Computed values

Formula & Theory & Work of separation [J m⁻²] & Closest atomic contact across the interface [angstrom] & Interface dipole [eV] \\
\hline
P4/mmm K2PtCl4(201) on Immm Rb2PtS2(001) & r²SCAN+rVV10 & 0.419 & 2.97 & 1.66 \\